First-principles data

According to PBE, a V_Al^{0} center (site 2 of 2) in GaAl2As3 (No. 156) (24-atom cell, chemical potentials of the pure elements) (remark: doubtful: it includes the strain energy of another functional's geometry) has a formation energy of 3.4 eV.